Calculated properties

## LaCu2Si2 (space group I4/mmm), +1.5% uniaxial strain along [110]
r²SCAN results
lattice parameter a: 4.172 angstrom
c lattice constant: 9.846 angstrom
density: 6.243 g/cc
nearest-neighbor distance averaged over all atoms: 2.577 angstrom
shortest La nearest-neighbour distance: 3.167 angstrom
distance from lanthanum to the furthest atom in its first coordination sphere: 3.227 angstrom
observed: unstrained LaCu2Si2 (ThCr2Si2 type, I4/mmm): a = 4.152, c = 9.932 Å (powder, 300 K, X-ray diffraction)

## Br<sub>2</sub>P<sub>2</sub>SbV (space group No. 187)
PBE+D3(BJ) results
lattice parameter a: 3.591 angstrom
c lattice constant: 12.38 angstrom
density: 4.738 g/cc
nearest-neighbor distance averaged over all atoms: 2.641 angstrom

## NbSi2C3 (space group P3m1), -2.4% biaxial strain in the (11-20) plane
r²SCAN results
lattice parameter a: 3.121 angstrom
c lattice constant: 15.72 angstrom
density: 4.551 g/cc
nearest-neighbor distance averaged over all atoms: 1.899 angstrom
shortest C nearest-neighbour distance: 1.856 angstrom
distance from carbon to the furthest atom in its first coordination sphere: 2.124 angstrom

## In<sub>2</sub>NiSn (space group No. 156), at 8 GPa
PBE results
lattice parameter a: 3.233 angstrom
c lattice constant: 8.891 angstrom
density: 8.398 g/cc
nearest-neighbor distance averaged over all atoms: 2.743 angstrom
shortest In nearest-neighbour distance: 2.621 angstrom
distance from indium to the furthest atom in its first coordination sphere: 3.265 angstrom